We ran rev-vdW-DF2 on Sb₄S₃ [#166] and found that its density of states within about 0.4 eV of the Fermi energy is 0.128 states/eV per atom. We ran PET-OMat-S (machine-learned potential) on Ba2CoCuN [P4/mmm] and found that its volume is 23.5 Å3/atom. When MgAu₂SnS₄ [#121] is calculated with PET-OMAD-S (machine-learned potential) (remark: without LO-TO splitting), the top zone-centre optical mode is 321 cm⁻¹. When BaSr₂ZnTe₄ [#10] is calculated with MACE-MPA-0 (machine-learned potential), the volume is 37.0 Å3/atom. We ran HSE06 on Cd₆Si₂NF [#225] and found that its density of states within about 0.2 eV of the Fermi energy is 0.250 states/eV per atom. We ran r2SCAN+SOC on Li₂CaY₃S₆ [#12] and found that its density of states within about 0.4 eV of the Fermi energy is 0.227 states/eV per atom. We ran r²SCAN on Ga₂B₂P₃Sb [#160] (biaxial ε_∥ = +3%, (0001) plane) and found that its direction-averaged hole mass m_h (harmonic mean) is 0.210 mₑ, its strain energy per atom is 21.68 meV/atom and its average in-plane stress (tensile positive) is 6.300 GPa. We ran HSE06 on ScCrC₂ [#129] and found that its formation energy per atom is -0.04 eV atom⁻¹. We ran r²SCAN on PdNi₄Cu₄In₃ [#156] (at 3 gigapascals) and found that its ΔV/V_0 is -1.910 %. We ran r²SCAN on CuInO₂ [#5] and found that its density of states within about 0.2 eV of the Fermi energy is 0.363 states/eV per atom. We ran PBEsol+DMFT on Mn₂RuAuSb₂ [#115] (uniaxial strain ε = +1% along [110]) and found that its maximum dynamically screened moment of a d shell in the paramagnetic state is 3.774 Bohr magnetons and its largest instantaneous d-shell magnetic moment is 3.889 Bohr magnetons. When Ta2MoO6 [P-31m] is calculated with PBEsol+DMFT, the maximum dynamically screened moment of a d shell in the paramagnetic state is 2.723 Bohr magnetons and the largest instantaneous d-shell magnetic moment is 2.923 Bohr magnetons. We ran LDA on ordered TiIn₀.₅Al₀.₅ [#123] and found that its computed band gap E_g is 0.00 eV. We ran r²SCAN on ordered CdSe₀.₁₂₅Te₀.₈₇₅ [#25] and found that its direction-averaged hole mass m_h (harmonic mean) is 0.210 mₑ, its shear modulus (VRH average) is 14.19 GPa, its Hill-averaged Young's modulus is 38.22 GPa, its polycrystalline Poisson's ratio ν (Hill average) is 0.346 and its aggregate compressional wave velocity V_P is 3.270 km/s. We ran GGA-PBEsol on SnGe5N8 [F-43m] and found that its formation energy per atom is -0.05 eV atom⁻¹. We ran r²SCAN on Ni₃Cd [#139] (keeping the Ni₃Zn lattice) and found that its density of states within about 0.2 eV of the Fermi energy is 0.727 states/eV per atom, its spin polarization near E_F is -55.18 % and its highest spin moment of any atom is 0.414 Bohr magnetons.